Simulation summary

Bi3SbTe6 in R-3m, interstitial Ta, an ordered alloy / r2SCAN+rVV10 (remark: this charge state isn't settled) / nearest-neighbour Ta–Te distance, charge state +3 2.69 Å / nearest-neighbour Ta–Te distance, charge state +2 2.76 Å